Compound  Space group  Functional  Distance to the next valence band [eV]
MgTeO₄  P2/c, no. 13  DFT (r2SCAN)  0.13
strontium zinc niobate  P3̄m1, no. 164  DFT (r2SCAN)  0.00
InHCl  I4/mmm  r²SCAN+rVV10  0.43
AlAg₂NaF₆  R3̄, no. 148  DFT (r2SCAN)  0.00
C₈H₁₀Li₄O₁₃  C222₁, no. 20  r²SCAN+rVV10  0.00
cesium tetrahydroborate  P4₂/nmc, no. 137  DFT (r2SCAN)  0.00
BiNa₃Cl₆  C2, no. 5  r²SCAN+rVV10  0.57
beta-K2CO3  C2/c  DFT (r2SCAN)  0.00
ErNd₂Na₃Te₆  C2/m, no. 12  r²SCAN+rVV10  0.00
AlLaBa₂Te₅  Cmc2₁, no. 36  r²SCAN+rVV10  0.00
TlCsSiSe₃  P1̄, no. 2  r²SCAN+rVV10  0.19
Na2AgScF6  R3  DFT (r2SCAN)  0.00
C₂₆H₃₆Al₂Cl₆N₂  P1̄, no. 2  r²SCAN+rVV10  0.06
C₁₃H₁₅NO₆  P1̄, no. 2  r²SCAN+rVV10  0.00
CdRb₂SiTe₄  I4̄2m, no. 121  r²SCAN+rVV10  0.00
C₁₈H₁₈ClNO  P1̄, no. 2  r²SCAN+rVV10  0.06